{"compound": "ordered Hf0.25Zr0.25Ti0.5N (11-20) surface", "space_group": "#166", "system": "film 6.3 angstroms in thickness", "method": "GGA-PBEsol", "remark": "doubtful: it includes the strain energy of another functional's geometry", "specific surface energy [J m-2]": 2.98}